Computed values

We ran mTASK on tetragonal CuAl8 [I4/mmm, tetragonal] ((001)-plane biaxial strain: +2%) and found that its computed band gap is 0.00 eV.
We ran PBEsol+DMFT on IrMn [P4/mmm] (+1.5% biaxial strain in the (001) plane) and found that its computed band gap is 0.00 eV.
When monoclinic Sr4SbPBr2 [P21/m, monoclinic] is calculated with GGA-PBEsol, the computed band gap is 0.80 eV.
When trigonal Y2Ni4In3 [P-3m1, trigonal] (fixed Y2Pd4In3 cell) is calculated with r²SCAN, the computed band gap is 0.00 eV.
When B-type Sc2O3 (P = 1.5 GPa) is calculated with HSE, the computed band gap is 5.27 eV. When Sc2O3 (Ia-3) at ambient pressure is measured, the band gap is 6.0 eV (approximate).
When monoclinic C2H6N4Se2 [P21/c, monoclinic] is calculated with PBEsol+D3(BJ), the computed band gap is 1.36 eV.
We ran DD-PBE0 on 4H-ZnS [P63mc] and found that its computed band gap is 3.36 eV. Measurements on it find a band gap of 3.85 eV (4H).
We ran mTASK on rhombohedral Ta2Nb2SiC2 [R3m, rhombohedral] (ordered R3m structure with 43% unlike-atom pairs) and found that its computed band gap is 0.00 eV.
We ran HSE12s on orthorhombic ReFe2Si3 [Cmmm, orthorhombic] and found that its computed band gap is 0.00 eV.
When triclinic C12H8N2O4 [P-1, triclinic] (P = 2 GPa) is calculated with HSE06+D3, the computed band gap is 3.36 eV.
When Sc3CoRh2Pt6 [C2/m] (-3.6% biaxial strain in the (001) plane, other dimensions held) is calculated with HSE, the computed band gap is 0.00 eV.
When monoclinic Ag2CdGeS3Se [Cm, monoclinic] is calculated with HISS, the computed band gap is 1.96 eV.